orthorhombic IrBe2 [Pnma, no. 62] by DFT-PBE => bulk modulus B0 207 GPa